Q: What does harmonic transition-state theory on optB88-vdW//rev-vdW-DF2 give for Al(CH<sub>3</sub>)<sub>3</sub>F* + WF<sub>5</sub>* → Al(CH<sub>3</sub>)<sub>2</sub>F* + W(CH<sub>3</sub>)F<sub>5</sub>* on W(110) (remark: the same calculation in rev-vdW-DF2 missed its lab check on barriers; a pose with a barely broken bond is lower; a lower path, on which other bonds change too, may exist; the path's real top is probably higher; a lower minimum lies just before the saddle; only an estimate, as no saddle converged; further bonds break past the saddle)?
A: The log10 of the site-normalized forward rate constant in s⁻¹ at unit coverages, 200 °C is 5.2, the log10 of the site-normalized forward rate constant in s⁻¹ at unit coverages, 300 °C is 6.6 and the log10 of the site-normalized forward rate constant in s⁻¹ at unit coverages, 400 °C is 7.6.